{"compound": "Hg2Zn2Se3Te", "space_group": "Cm", "system": "+1.2% biaxial strain in the (001) plane", "method": "DFT-PBEsol", "E_strained − E_unstrained [meV/atom]": 1.594, "average of the two in-plane principal stresses (tension taken as positive) [GPa]": 0.786}